DFT results

compound & functional & energy relative to the starting structure [eV] \\
\hline
Si: silicon with 1 Pd and 2 H added, and 1 Si removed, in charge state −1, structure 1cf9ac & PBEsol & -0.65 \\